DFT results

Within SOGGA11, BiCu$_{3}$O$_{4}$ (space group Pm$\bar{3}$n) is found to have a density of states within about 0.4 eV of the Fermi level of 0.448 states/eV per atom.

Sc3AlSe4Te2 (space group C2) was studied in GW (G0W0@r2SCAN), where its theoretical band gap equals 1.69 eV.

The (110) surface of Mg3IrCu (space group Cmcm) (8.6 Å film) was studied in r2SCAN, where its mean distance to the nearest neighbour equals 2.587 Å, its distance between the film's outermost nuclei equals 8.496 Å and its shortest distance between two atoms equals 2.520 Å.

A tin-for-antimony substitution (next to 3 K and 8 Rb) in NaKRb$_{4}$Sb$_{2}$ (space group P$\bar{6}$m2) (1 out of 8) was studied in HSEsol (remark: doubtful), where its theoretical widest gap near the Fermi level equals 0.229 eV.

a (100)-oriented Au$_{2}$SrSiSe$_{4}$ surface (space group I222) (d$_{slab}$ = 16.4 Å) was studied in PBEsol+D3, where its electron affinity equals 3.89 eV.

Within r2SCAN, a neutral Se-on-Te antisite (site 2 of 4) in In6GaTe4Se3 (space group Cm) (42-atom cell) is found to have a mean outward shift of the defect site's first shell of neighbours of -0.090 Å and a largest shift of a host atom of 0.116 Å.

Neutral interstitial carbon in Pd$_{9}$Nb$_{2}$Sb (space group P4/mmm) (supercell size: 24 atoms) was studied in r2SCAN-L, where its density of states within about 0.4 eV of the Fermi level equals 0.649 states/eV per atom.

a (110)-oriented InLaMgSr surface (space group F$\bar{4}$3m) (d$_{slab}$ = 11.2 Å) was studied in PBEsol, where its theoretical band gap equals 0.00 eV.

a (100)-oriented WTaN surface (space group P4/nmm) (d$_{slab}$ = 4.6 Å) was studied in r2SCAN+SOC, where its work function equals 4.15 eV.

Within PBEsol, Li$_{2}$B$_{2}$SeS$_{3}$ (space group C2) is found to have a hole mass (harmonic mean over directions) of 0.446 m_e, a shear modulus (Hill average) of 35.02 GPa, a Young's modulus (Hill average) of 89.72 GPa, a highest zone-centre vibration of the computed cell of 687.5 cm⁻¹, an energy of mixing from LiBSe2 and LiBS2 in the I-42d structure of 1.662 meV/atom and a Poisson's ratio (Hill average) of 0.281.

FeTlKRbO$_{4}$ (space group I$\bar{4}$) was studied in PBEsol (remark: not the ground state), where its theoretical band gap equals 0.00 eV.

Within r2SCAN, the (010) surface of Ag2GeS3 (space group Imm2) (11.6 Å film) is found to have an ionization energy of 5.35 eV.

Within v2-sregTM, a (100)-oriented Sn$_{4}$AuSb$_{2}$ surface (space group C2/m) (d$_{slab}$ = 11.9 Å) (remark: doubtful) is found to have a density of states within about 0.2 eV of the Fermi level of 0.430 states/eV per atom.

A neutral native oxygen interstitial in WV$_{2}$HfO$_{10}$ (space group P4) (supercell size: 28 atoms) was studied in r2SCAN, where its largest shift of a host atom equals 0.712 Å.

Within rev-vdW-DF2, a 2D sheet of Ge$_{2}$SeTe (space group R3m) (N = 2 layers) (remark: doubtful) is found to have a work function of 3.73 eV.

A neutral Si-on-Ge antisite (site 3 of 3) in Ge3Si13 (space group Pmm2) (32-atom cell) was studied in B3PW91, where its theoretical widest gap near the Fermi level equals 1.461 eV and its theoretical gap between filled and empty levels equals 1.461 eV.

Within SevenNet-l3i5 (machine-learned potential), Sn substituting for V in TaVGe (space group P-62m) (1 in 9) is found to have a substitution energy of 1.70 eV.

Within OFR2, In5As4Sb (space group Imm2) (remark: doubtful: it includes the strain energy of another functional's geometry) is found to have a formation energy of -0.28 eV/atom.

A neutral vacancy on the actinium sublattice in ScAcO$_{3}$ (space group R$\bar{3}$c) (supercell size: 40 atoms) was studied in r2SCAN+D3(BJ)-ATM, where its theoretical widest gap near the Fermi level equals 4.676 eV and its theoretical gap between filled and empty levels equals 0.000 eV.

Within PBEsol, neutral antisite indium on the arsenic sublattice in AlIn$_{3}$N$_{3}$As (space group Pm) (supercell size: 32 atoms) is found to have a density of states within about 0.4 eV of the Fermi level of 0.102 states/eV per atom.

Within rVV10, a 2D sheet of ZnSnSe$_{2}$ (space group P6$_{3}$mc) (N = 3 layers) (remark: doubtful) is found to have an ionization energy of 6.21 eV.

Within r2SCAN, a (100)-oriented Zn$_{3}$Au$_{2}$ surface (space group Fdd2) (d$_{slab}$ = 4.6 Å) is found to have a surface energy of 0.73 J/m2.

a (001)-oriented plutonium ditelluride surface (space group P4/nmm) (d$_{slab}$ = 8.7 Å) was studied in PBEsol, where its surface energy equals 0.43 J/m2.

Within PBEsol, a (110)-oriented PtMo$_{4}$Ta$_{5}$ surface (space group P4/mmm) (d$_{slab}$ = 6.8 Å) is found to have a work function of 4.76 eV.